| Crystal | Space group | Theory | Remark | Formation energy referenced to the R3m phases of BaSrIrGa and BaSrIrAl [meV atom⁻¹] |
|---|---|---|---|---|
| Ba3Sr3Ir3Al2Ga | Cm | LDA | doubtful: it includes the strain energy of another functional's geometry | -2.159 |